Calculated properties

Compound & Symmetry & Functional & Ni(II) ³T2 crystal-field band energy [eV] & Ni²⁺ ³T_1(F) absorption band energy [eV] & Ni²⁺ ³A_2 → ³T_1(P) transition energy [eV] \\
\hline
magnesium chromate & C2/m & NEVPT2 & 1.07 & 1.81 & 3.42 \\
calcium magnesium orthosilicate olivine & - & NEVPT2 & 0.99 & 1.70 & 3.31 \\
Ba2ZnTeO6 & Fm-3m & NEVPT2 & 0.76 & 1.31 & 3.01 \\
brannerite-type magnesium metavanadate & C2/m & NEVPT2 & 0.94 & 1.63 & 3.28 \\
Mg2PdO4 & Imma & NEVPT2 & 1.21 & 2.06 & 3.64 \\
MgPdTeO6 & P42nm & NEVPT2 & 1.25 & 2.11 & 3.67 \\